Q: What does PBEsol ΔSCF on r²SCAN+rVV10 geometries give for a surface Zr atom (bonded to 7 O, and to S of the adsorbate; 1.5 Å below the adsorbate-free surface's top heavy atom) beside reacted MeSH (split into CH3S (on Zr) and H (on O)) on clean m-ZrO2(-111) (surface concentration Γ = 0.75 nm⁻²) (remark: its lab check passed, but had no case like this; its calibration, in a metal, may not carry over; other products may be lower; less sure for a transition metal in a compound)?
A: The E_B(Zr 3d5/2) (adsorbate-free surface E_vac = 0, calibrated to one experimental line) is 186.43 eV.